First-principles data

formula & case & method & remark & potential energy relative to the slab at rest and the projectile at infinity [eV] \\
\hline
H-terminated Si(100)-(2×1) with 3.4 H per nm² replaced by F & one impact of a neutral 25 eV Ar atom, normal incidence, impact parameter 1.44 Å to F (1.5 Å above the top) and 1.75 Å to Si (at the top), slab at 0 K, at the instant of peak force on the projectile & r2SCAN+rVV10 on r2SCAN geometries & not checked against measurements; one trajectory, not a mean & 8.58 \\